Calculated properties

Formula & Space group & System & Theory & Calculated energy band gap [eV] & lab value \\
\hline
ordered Ga0.5Al0.5N & R3m, rhombohedral & at 3 GPa & HSE06@PBE & 4.16 & - \\
zinc-blende AlAs & F-43m & +1.5% uniaxial strain along [110] & HSE06@PBE & 2.00 & unstrained AlAs (F-43m): band gap = 2.15 eV (300 K) \\
rhombohedral LaAlO3 & R-3c & at 9 GPa & BLYP & 3.95 & LaAlO3 (perovskite, R-3c) at ambient pressure: band gap = 5.6 eV \\
Zn3NSb & Pm-3m, cubic & - & PBE+D3(BJ) & 0.00 & - \\
w-BN & P63mc & - & GW (G0W0 from PBE) & 6.72 & BN (phase not stated): band gap = 6.4 eV (300 K, indirect) \\
Mg2Si & Fm-3m & +1% biaxial strain in the (110) plane & GW (G0W0 from PBE) & 0.55 & unstrained Mg2Si (antifluorite, Fm-3m): band gap = 0.77 eV (0 K) \\
CsCl & R-3m & - & DFT (PBE) & 4.97 & CsCl (CsCl type, Pm-3m): band gap = 8.3 eV (mostly low-temperature values) \\
PbSnSeTe & R3m, rhombohedral & - & HSE06 hybrid DFT & 0.37 & - \\
CaRu2As2 & I4/mmm & - & DFT (PBEsol) & 0.00 & - \\
A7 Sb & - & +2% biaxial strain in the (0001) plane, other dimensions held & optB88-vdW & 0.00 & unstrained Sb (amorphous): band gap = 0.1 eV \\
antifluorite Rb2Se & Fm-3m, cubic & +1.2% biaxial strain in the (001) plane & HSE06@PBE & 2.60 & - \\
KZnAs & P-6m2, hexagonal & - & GW (G0W0 from PBEsol) & 0.98 & - \\